DFT results

[PBEsol] VO2 (space group Cmcm), (100) surface, 8.4 Å film: E_surf = 1.31 J/m2
[r²SCAN] BaSrGe3 (space group Cmcm), (001) surface, 4.2 Å film: mean nearest-neighbour distance = 2.786 angstrom, z_max − z_min of the slab's atomic positions = 2.526 angstrom, min. internuclear distance = 2.416 angstrom